DFT results

Crystal; Symmetry; Theory; Remark; Highest zone-center phonon [cm-1]
Fe₂Ni₉As; P4/mmm, No. 123; MACE-MPA-0 (machine-learned potential); without LO-TO splitting; 264